Within HSE, wurtzite GaN with B on 12.5% of the cation sites (stress-free, one quasi-random Ga42B6N48 cell, single domain) (remark: not checked against measurements) is found to have an elastic stiffness coefficient c11 (Voigt notation) of 394 GPa, an elastic stiffness coefficient c12 (Voigt notation) of 139 GPa, an elastic stiffness coefficient c13 (Voigt notation) of 107 GPa, an elastic stiffness coefficient c33 (Voigt notation) of 417 GPa and an elastic stiffness coefficient c44 (Voigt notation) of 110 GPa.
Within ωB97M-V//r²SCAN+rVV10, Zr(NMe2)4 adsorbed on α-quartz SiO2(0001) with 9.7 geminal silanols per nm² (molecularly adsorbed at 0.70 per nm²) (remark: the same calculation in r2SCAN+rVV10 missed its lab check; at best metastable, as a reacted form is lower in r2SCAN+rVV10) is found to have an energy of adsorption, negative when adsorption is favorable of -0.85 eV.
Within LAK on r²SCAN geometries, an O atom (neighbours Ga at 1.82 Å (which has 4 O), Ga at 1.84 Å (3 O), Zn at 2.03 Å (4 O); 2.61 Å from the defect) at an O vacancy (charge +1; the missing O was bonded to 2 Ga and 1 Zn; nearest metals Zn at 1.5 Å, Ga at 1.8 Å, Ga at 3.0 Å, Ga at 3.1 Å and Ga at 3.3 Å) in amorphous gallium-zinc oxide (1:1 Ga:Zn) (remark: a learned potential made the glass; this form is never the stable one in HSE06) is found to have a s contribution to the local spin moment in the PAW sphere of 0.006 electrons and a p-orbital spin population in the atom's PAW sphere of 0.075 electrons.
a free pair of neutral boron and potassium atoms (most stable electronic state found within the spin-unrestricted approach) was studied in scalar-relativistic r²SCAN, where its expectation value of S² at a separation of 0.3 Å equals 0.00, its expectation value of S² at a separation of 0.35 Å equals 0.00, its expectation value of S² at a separation of 0.4 Å equals 0.00, its expectation value of S² at a separation of 0.45 Å equals 0.00, its expectation value of S² at a separation of 0.5 Å equals 0.00 and its expectation value of S² at a separation of 0.6 Å equals 2.01.
An O atom (neighbours Zn at 2.01 Å (which has 5 O), In at 2.17 Å (5 O), In at 2.23 Å (6 O), In at 2.31 Å (6 O); 3.99 Å from the defect) at interstitial H (charge -1; as H on metal; nearest metals In at 2.0 Å, In at 2.0 Å, In at 2.7 Å, In at 3.1 Å and In at 3.2 Å) in amorphous indium-zinc oxide (5:1 In:Zn) was studied in HSE06 ΔSCF on r²SCAN geometries (remark: not checked against measurements; a learned potential made the glass; usually not the lowest form at this charge; includes a lasting rearrangement of the glass; without the cell's charged background, about 0.2 eV higher per unit of positive charge), where its EB(O 1s) − ⟨EB(O 1s, defect-free film)⟩ equals -0.51 eV.
Within transition-state theory on HSE06-D3(BJ)//r²SCAN+rVV10, the reaction O-H* + MoOCl4 → O-MoOCl3* + HCl on a-Al2O3 slab with 7.2 surface OH per nm² (in-plane cell area 1.11 nm², pressure of the gas 10 Pa) (remark: r2SCAN+rVV10 missed its lab check on sticking probabilities; includes a surface proton's move; one patch of a glass that a learned potential made; other bonds change too; the slab has a lower form) is found to have a log10(net TOF / s⁻¹) at 150 °C, without competing reactions of 4.2, a log10(net TOF / s⁻¹) at 250 °C, without competing reactions of 4.2, a log10(net TOF / s⁻¹) at 350 °C, without competing reactions of 4.1 and a log10(net TOF / s⁻¹) at 450 °C, without competing reactions of 4.1.
Within transition-state theory on optB88-vdW//r²SCAN+rVV10, the reaction MoOCl4 → MoOCl3* + Cl* at a full inhibitor layer of butanal (bound by butanal → C4H7O* + ½ H2; 5.9 per nm²) on bare Mo(110) (1.54 nm² cell, gas at 10 Pa) (remark: not checked against measurements; an unconfirmed saddle; each molecule is taken to wait as the bound ion; the adsorbed precursor is ionized, so this holds only at about one per cell; the inhibitors move aside, over an unknown barrier; the product can fall back, so it assumes a further step that takes 1 s; with estimated vibrations) is found to have a log10(net TOF / s⁻¹) at 250 °C, without competing reactions of -10.4, a log10(net TOF / s⁻¹) at 400 °C, without competing reactions of -8.4 and a log10(net TOF / s⁻¹) at 550 °C, without competing reactions of -8.7.
Within r²SCAN, an oxygen divacancy (V_O–V_O) in Si2N2O (Cmc21) (net charge -2 e) (remark: the vacancy's electrons may be shared out unevenly) is found to have a Bader charge of one Si atom 1.6 Å from the defect center of 1.91 e, a Bader charge of one Si atom 1.7 Å from the defect center of 1.98 e, a Bader charge of one Si atom 1.9 Å from the defect center of 2.04 e, a Bader charge of one N atom 2.0 Å from the defect center of -2.32 e, a Bader charge of one Si atom 2.0 Å from the defect center of 2.03 e and a Bader charge of one N atom 2.1 Å from the defect center of -2.35 e.
Within HSE, a boron-for-oxygen substitution (B_O) in MgO is found to have a most positive stable charge state of 5 e and a lowest stable net charge of -2 e.
Within dielectric-dependent range-separated hybrid r²SCAN, S on Mo's site in free-standing monolayer MoS2 (2H) under 2% biaxial compression (remark: a charge is only barely stable; such values missed their lab check) is found to have a charge-state transition level (-1/-2) referenced to the VBM of 2.97 eV, a charge-state transition level (-1/-2) under the CBM of 0.05 eV and an absolute (-1/-2) transition level (vacuum level = 0) of -3.61 eV.
The etch step F2(g) → F (on a further Si) + F (on a further Si and a further Si), with the surface's Si-Si parted (the first reaction of F2 near the Si-Si back bond of (*Si)SiF3; once the site has reacted with 2 F2) on (2×1)-reconstructed Si(100) carrying one F on every dimer atom (1.18 nm² surface cell) was studied in HSE06-D3(BJ)//r²SCAN+rVV10 (remark: r2SCAN+rVV10 missed its lab check on barriers; a lower path may exist; another bond may react more easily; the saddle may be that of another motion), where its reaction barrier with respect to the adsorbed reactant equals 0.16 eV, its TS energy relative to separated reactants equals 0.11 eV, its backward reaction barrier equals 5.64 eV and its overall barrier (largest rise from any state to a later one) equals 0.16 eV.
Within r²SCAN, a copper-for-tantalum substitution (Cu_Ta) in B-Ta2O5 (remark: this charge state isn't settled) is found to have a closest copper–oxygen distance, charge state +4 of 1.86 Å and a distance of the Cu atom from the lattice site, charge +4 of 0.57 Å.